Simulation summary

## ordered Sn0.75Ge0.25O2 in C222, orthorhombic
vdW-DF2 results
remark: doubtful: the gap is so narrow that the bands may be crossed or inverted
calculated energy band gap: 0.05 eV

## C12H14N4O6Cd in P-1, triclinic
HSE06+D3(BJ) results
remark: doubtful: it includes the strain energy of another functional's geometry
E_form: -0.42 eV per atom

## CoCu in P-6m2, hexagonal, at a pressure of 2 GPa
GGA-PBEsol results
electronic density of states near the Fermi level (within about 0.2 eV): 1.061 states/eV per atom
average Fermi velocity: 3.006 10⁵ m/s
spin polarization ratio near the Fermi energy: -67.28 %
highest spin magnetic moment among all atomic sites: 1.524 μB
enthalpy relative to the P3m1 phase: 96.94 meV/atom

## Rh5Ni3 in Cmmm, orthorhombic, keeping the Cu5Ni3 lattice
GGA-PBEsol results
electronic density of states near the Fermi level (within about 0.2 eV): 1.584 states/eV per atom
spin polarization ratio near the Fermi energy: 1.20 %
highest spin magnetic moment among all atomic sites: 0.231 μB

## B20 CrGe, [111] axis strained uniaxially by -0.75%
LDA results
total magnetic moment per atom: 0.40 μB/atom

## HfSi5CGe5 in P3m1, trigonal
r²SCAN results
electronic density of states near the Fermi level (within about 0.4 eV): 0.241 states/eV per atom

## LiTaOsSn in F-43m
optB88-vdW results
E_form: -0.30 eV per atom

## Ru5Pt4Mn in P4/mmm, tetragonal
BEEF-vdW results
remark: not the ground state; doubtful: it includes the strain energy of another functional's geometry
E_form: 0.10 eV per atom

## Ta6FeC3S6 in C2/m, monoclinic
GGA-PBEsol results
E_form: -0.95 eV per atom

## Co2Ag3Al3 in P4/mmm, tetragonal
HSEsol results
total magnetic moment per atom: 0.34 μB/atom

## Sc4TiMnCo6 in P-3m1
GGA-PBEsol results
total magnetic moment per atom: 0.09 μB/atom

## ordered Sn0.1Ge0.9 in I-4m2, tetragonal
MACE-MPA-0 (machine-learned potential) results
incompressibility: 67 GPa

## Al4MnPd5 in P4/mmm, tetragonal
HSE results
remark: not the ground state
calculated energy band gap: 0.00 eV

## ordered TiSe0.25S0.75Te in Cm, monoclinic
r2SCAN+D3(BJ) results
E_form: -1.16 eV per atom

## SnTiF6 in Fm-3m, cubic
SevenNet-0 (machine-learned potential) results
Voigt–Reuss–Hill shear modulus: 10.93 GPa
Young's modulus (Voigt–Reuss–Hill average): 30.27 GPa
elastic constant C11: 99.92 GPa
elastic constant C12: 15.56 GPa
elastic constant C44: 2.26 GPa
Poisson's ratio (Voigt–Reuss–Hill average): 0.385

## cubic NbC
optB88-vdW results
electronic density of states near the Fermi level (within about 0.2 eV): 0.381 states/eV per atom
average Fermi velocity: 7.811 10⁵ m/s